r2SCAN-D4//ωB97X-D3(BJ) run on WO2H2 → WO2H + H (gas phase) (remark: not checked against measurements) finished: ΔE_diss(0 K) = 3.40 eV
RPBE//rev-vdW-DF2 run on AlF2(ads) → AlF(ads) + F(ads) on NiAl(110) with mixed Al/Ni termination (remark: this method puts whole depositions too far uphill) finished: energy change of the surface reaction, each species adsorbed on its own = 0.72 eV
r2SCAN+rVV10 run on hydrogen-terminated germanium (110) with one Ge-H bond per top-layer atom, etch step (*Ge)(*GeH)2GeH + HF(g) + H2O(g) → (*Ge)(*GeH)GeHF + *GeH2 + H2O(g) (HF breaking the Ge-Ge chain bond, with H2O as the proton's relay), 1.36 nm² cell finished: ΔE_ZPE, adsorbed reactant to TS = -0.05 eV, ZPE correction to the transition-state energy relative to the separated reactants = 0.09 eV, ΔZPE for co-adsorption of both molecules prior to reaction = 0.14 eV, zero-point vibrational energy (ZPVE) correction to the reaction energy, with reactants and products at infinite separation = 0.02 eV
r2SCAN+rVV10 run on tetragonal P42/nmc Hf0.5Zr0.5O2 with Sn substituting 6.25% of the cations, stress-free, one quasi-random Hf15Zr15Sn2O64 cell (remark: this method missed its lab check; functionals disagree widely) finished: mean static k value at fixed strain = 72.1, smallest eigenvalue of the static εr tensor at zero strain change = 17.8, intermediate principal low-frequency dielectric constant at constant strain, ionic plus electronic = 79.1, largest principal static dielectric constant at fixed strain = 119.3
LAK on r2SCAN geometries run on amorphous In-Zn oxide (In:Zn = 5:1), In atom (bonded to 5 O; 3.08 Å from the defect) at an O vacancy (charge 0; the missing O was bonded to 3 In; nearest metals In at 1.9 Å, In at 2.5 Å, In at 2.5 Å, In at 3.1 Å and In at 3.3 Å) (remark: such values missed their lab check, which had only other elements; a learned potential made the glass; it may ionize in a larger cell) finished: nuclear quadrupole interaction constant C_Q(¹¹⁵In) = 206 MHz
DFT-r2SCAN run on polar orthorhombic (Pca21) Hf0.5Zr0.5O2 with Ba on 3.12% of the cation sites and compensating vacancies on 1.56% of the O sites, stress-free, one quasi-random Zr16Hf15BaO63 cell, uniform polarization reversal with the polar and spacer layers swapping roles (remark: not checked against measurements) finished: energy barrier for polarization reversal = 61.9 meV per formula unit, energy of the switched state referenced to the as-built state, dopants staying on the same sites = 24.7 meV per formula unit, ferroelectric polarization Ps along c, half of the total reversal 2P_s = 46.8 μC cm⁻²
PBE0-D3(BJ)//ωB97X-D3(BJ) run on gas-phase ion-pair dissociation e⁻ + TaO2Br → TaOBr⁺ + O⁻ + e⁻ (remark: not checked against measurements) finished: 0 K thermochemical threshold energy = 13.27 eV
r2SCAN+rVV10 run on p(2×2)-O/Ir(111) (0.25 ML, fcc hollow), C atom (bonded to H, 2 C and Co; one of 5 alike) of intact adsorbed CoCp(CO)2, coverage 0.98 per nm² (remark: partly dissociated, with a bond stretched by over 18%; at best metastable, as a reacted form is lower; a bond of the surface opens) finished: C–H bond length = 1.08 Å, C-C bond distance = 1.42 Å, C–Co bond length = 2.11 Å, vertical offset Δz from the highest non-H atom of the pre-adsorption surface = 2.4 Å
r2SCAN+rVV10 run on 5-coordinated surface site of ScF3 (100), reaction ScBr* + F* + SiBr4(g) → ScBr2* + SiFBr3(g) at a top Sc atom (originally bonded to 5 F), 1.62 nm² cell (remark: not checked against measurements; a state may be metastable) finished: ΔE_uptake of the ligand = -0.53 eV
DFT-r2SCAN run on a-InGaZnO4 (cooling rate 270 K/ps), In atom (bonded to 6 O; 3.49 Å from the defect) at an O vacancy holding two H (charge +2; as one H on metal and a hydroxyl; the missing O was bonded to 3 Zn; nearest metals Zn at 1.8 Å, Zn at 2.2 Å, Zn at 2.5 Å, Zn at 3.2 Å and In at 3.7 Å) (remark: such values missed their lab check, which had only other elements; a learned potential made the glass) finished: nuclear quadrupole interaction constant C_Q(¹¹⁵In) = 157 MHz, asymmetry parameter of the nuclear quadrupole interaction = 0.72
HSE06 on r2SCAN geometries run on amorphous In-Ga-Zn oxide (In:Ga:Zn = 3:1:2), In atom (with a share of the trapped electrons; neighbours O at 2.11, 2.13 and 2.17 Å; nearest metal In at 2.80 Å; 3.19 Å from the defect) at an O vacancy holding one H (charge -1; as H on metal; the missing O was bonded to 1 In, 1 Ga and 2 Zn; nearest metals Zn at 1.9 Å, Ga at 1.9 Å, Zn at 2.4 Å, In at 3.2 Å and Ga at 3.4 Å) (remark: such values missed their lab check, which had only other elements; a learned potential made the glass; it may ionize in a larger cell; metals trap two of the electrons, and in HSE06 such forms are almost never as stable as charge +1) finished: nuclear quadrupole interaction constant C_Q(¹¹⁵In) = 371 MHz, asymmetry parameter of the nuclear quadrupole interaction = 0.19
LAK on r2SCAN geometries run on amorphous In-Ga-Zn-O (In:Ga:Zn = 2:1:2), Ga atom (neighbours O at 1.83, 1.84 and 1.86 Å; nearest metal In at 3.04 Å; 1.63 Å from the defect) with the most spin in its sphere at an O vacancy (charge +1; the missing O was bonded to 2 Ga and 1 Zn; nearest metals Ga at 1.6 Å, Ga at 1.9 Å, Zn at 2.1 Å, Zn at 3.0 Å and In at 3.2 Å) (remark: a learned potential made the glass; this form is never the stable one in HSE06) finished: s-like net spin within the atom's PAW radius = 0.051 electrons, on-site p spin magnetisation within the PAW radius = 0.074 electrons, on-site d spin population (PAW sphere) = 0.011 electrons
HSE06 + Boltzmann transport with a constant mean free path run on GaPd2Ca2 (C2/c), r2SCAN structure, axes b < c < a (remark: not checked against measurements) finished: transverse Lorentz-force magnetoresistance Δρ/ρ (mean over three axes, B × MFP = 100 T nm) = 2.5 %, transverse Lorentz-force magnetoresistance Δρ/ρ (mean over three axes, B × MFP = 1000 T nm) = 48 %, longitudinal orbital magnetoresistance Δρ/ρ at Bℓ = 100 T nm, averaged over three axes = 1.3 %, longitudinal orbital magnetoresistance Δρ/ρ at Bℓ = 1000 T nm, averaged over three axes = 25 %
LC-ωPBE-D3(BJ)/SMD//B3LYP-D4 run on the aqueous oxidation of the Si-Si bond of Si(SiH3)2(OH)-SiH3 (a cluster model of silicon) by H2O2, 3 further explicit waters, etchant at 1 mol/L, multistep oxidation (remark: this method missed its lab check) finished: reactant-complex free energy at 25 °C, referenced to the free reactants = 24.0 kJ mol⁻¹, ΔGIM relative to the sum of the isolated reactants (adduct intermediate, T = 25 °C) = 88.3 kJ mol⁻¹, Gibbs energy at 25 °C of the 2nd TS (forming bond Si–O, breaking bonds Si–Si and O–O, 3 hydrogen transfers) minus that of the separated reactants = 119.0 kJ mol⁻¹, free energy of the product complex with respect to the isolated reactants at 25 °C = -487.6 kJ mol⁻¹
transition-state theory on r2SCAN+rVV10 run on Ru(0001) (clean surface), reaction [C6H17N2Si]* + Ta(NMe2)5 → NMe2* + [C6H17N2Si]Ta(NMe2)4* (Ta(NMe2)5 = pentakis(dimethylamido)tantalum) at a full inhibitor layer of bis(dimethylamino)dimethylsilane (bound by SiMe2(NMe2)2 → SiC6H17N2* + ½ H2; 1.9 per nm²), less one molecule per cell,, 1.57 nm² cell, gas at 10 Pa (remark: not checked against measurements; a structure isn't fully relaxed; from a constrained structure, not a true saddle; with estimated vibrations) finished: log10 of the frequency factor for reaction of the adsorbed molecule in s⁻¹ at 250 °C = 9.0, log10 of the forward rate constant from the adsorbed state (s⁻¹) at 250 °C = -20.6
B3LYP-D4/C-PCM run on second transition state in the aqueous cleavage of the Si-O bond of Si(CH(CH3)2)(OH)2-OSiH3 (a cluster model of a low-k film or a silane's monolayer) by water (helped by H3PO4), 3 further explicit waters, etchant at 1 mol/L, associative path; at this point: Si-O breaks and H transfer finished: Si–O(leaving group) distance = 2.022 Å, abs(ν_imag) = 574 cm^-1